4H-silicon carbide [P63mc, #186], substitutional chlorine impurity at the carbon site neighboring a substitutional beryllium impurity at the silicon site (Cl_C–Be_Si), 4H polytype, charge 0, spin 1/2, on the hexagonal site of C and the quasi-cubic site of Si, about C1 symmetry, nucleus: C with 4 Si at 1.88 to 1.90 Å, 4.4 Å from the atom with the most spin; PBEsol on HSE06 geometries; ¹³C isotropic hyperfine parameter a_iso 24.1 MHz; anisotropic ¹³C HFC A_aniso (A∥ = A_iso + 2A_aniso) 1.42 MHz; site spin magnetisation (Voronoi-cell integration) 0.015 electrons